Task: estimate the DFT (r2SCAN) result for an O atom (bonded to 1 In, 1 Ga and 2 Zn at 1.89 to 2.21 Å) in a-InGaZnO4 at a low density of 5.24 g/cm³ (quenched, defect-free, sample ID 1) (remark: such values missed their lab check; a learned potential made the glass; the sign means little, as η is near 1).
Answer: electric quadrupole coupling constant C_Q of the O-17 nucleus 1.75 MHz and electric-field-gradient (EFG) asymmetry η 0.90